Calculated properties

compound	space group	functional	nearest neighbours (Pt–Sb) [Å]	nearest neighbours (Ni–Sb) [Å]	nearest neighbours (Ca–Ni) [Å]
Ca2NiPt3Sb4	#115	DFT (r2SCAN)	2.60	2.63	3.36